Y2Hf2Ir3 intermetallic [R-3m, rhombohedral], (10-11) face, 11.7 Å film
functional: r2SCAN meta-GGA
theoretical band gap: 0.00 eV

In3AlP2As2 [C2, monoclinic], V_As⁰, 32-atom cell, from the pure elements
functional: PET-OMAD-S+D3(BJ) (machine-learned potential)
defect formation energy: 2.46 eV

SrMnBi2 intermetallic [C2, monoclinic], V_Mn⁰ (site 2 of 2), 32-atom cell
functional: HISS
largest spin moment on one atom: 4.497 μB

CaIrGa4 intermetallic [Pmma, orthorhombic], Ge_Ga (next to 2 Ca, 8 Ga and 2 Ir), 1 in 16
functional: r2SCAN meta-GGA
density of states within about 0.4 eV of the Fermi level: 0.186 states/eV per atom

Sc3RuCo2Sn3 [P-62m], (10-10) surface, 12.8 Å film
functional: DFT (PBEsol)
work function: 4.05 eV

C15 LaRh2, Au_Rh, 1 in 16
functional: r2SCAN+rVV10
substitution energy: -0.12 eV

cadmium mercury zinc sulfide CdHg2Zn2S5 [R3m, rhombohedral]
functional: r2SCAN meta-GGA
hole mass (harmonic mean over directions): 0.303 m_e

YRhAl5 intermetallic [P4/mmm, tetragonal]
functional: MS1
density of states within about 0.4 eV of the Fermi level: 0.273 states/eV per atom

MgNi5AsP [C2/c, monoclinic]
functional: DFT-LDA
remark: doubtful: it includes the strain energy of another functional's geometry
energy of formation: -0.38 eV/atom

Co2Ni intermetallic [I4/mmm, tetragonal], (110) face, 8.6 Å film
functional: DFT (PBEsol)
density of states within about 0.2 eV of the Fermi level: 1.277 states/eV per atom
spin polarisation near the Fermi level: -74.25 %
largest spin moment on one atom: 1.913 μB

yttrium copper silicide YCuSi [P6_3/mmc, hexagonal], (11-20) face, 8.2 Å film
functional: DFT-LDA
remark: doubtful: it includes the strain energy of another functional's geometry
surface energy: 1.81 J/m2

RbTlC2O6 [R-3], neutral Tl vacancy, 40-atom cell
functional: HSE12
theoretical widest gap near the Fermi level: 2.730 eV
theoretical gap between filled and empty levels: 0.000 eV
net spin moment of the cell: 3 μB
largest spin moment on one atom: 0.204 μB

WMoS2Te2 [P2/m, monoclinic], two-dimensional crystal, 2 layers
functional: GW (G₀W₀@r2SCAN)
theoretical band gap: 1.62 eV

HfZrS2Te2 [C2/m, monoclinic], two-dimensional crystal, 3 layers
functional: DFT-LDA
theoretical band gap: 0.00 eV

potassium lithium copper bromide KLiCu2Br4 [I222, orthorhombic], Zn_Li, 1 in 4
functional: r2SCAN meta-GGA
substitution energy: 3.78 eV

TiP2O6F2 [P-3m1, trigonal], two-dimensional crystal, 1 layer
functional: mTASK
hole mass (harmonic mean over directions): 1.293 m_e

Sn2Si7C [R3m, rhombohedral], (11-20) face, 7.7 Å film
functional: DFT (PBEsol)
density of states within about 0.2 eV of the Fermi level: 0.340 states/eV per atom

tin copper oxide Sn3CuO4 [Amm2, orthorhombic], two-dimensional crystal, 2 layers
functional: r2SCAN+SOC
remark: doubtful
work function: 4.72 eV

SrAg2GeSi [I4mm]
functional: DFT (PBEsol)
lowest optical phonon at the zone centre (negative if imaginary): 75.58 cm⁻¹

CdI2-type silicon disulfide [P-3m1, trigonal]
functional: r2SCAN+D3(BJ)
lattice constant a: 3.272 Å
lattice constant c: 5.833 Å

Mg3PdAl3Sn2 [P-62m]
functional: MACE-MPA-0 (machine-learned potential)
shear modulus (Hill average): 18.34 GPa
Young's modulus (Hill average): 49.71 GPa
elastic constant C11: 79.01 GPa
elastic constant C12: 47.43 GPa
elastic constant C13: 46.47 GPa
elastic constant C33: 75.81 GPa

Zr2CuAs4 [P-4m2], neutral Zr vacancy, 28-atom cell
functional: r2SCAN meta-GGA
density of states within about 0.4 eV of the Fermi level: 0.319 states/eV per atom

lanthanum yttrium lutetium oxide La2YLuO6 [R3, rhombohedral], Y_La⁰ (site 1 of 2), 30-atom cell
functional: HSE06 hybrid DFT
theoretical widest gap near the Fermi level: 5.436 eV
theoretical gap between filled and empty levels: 5.436 eV

zirconium titanium selenide ZrTiSe4 [P2/m, monoclinic], Ta_Ti, 1 in 4
functional: LAK
density of states within about 0.4 eV of the Fermi level: 0.326 states/eV per atom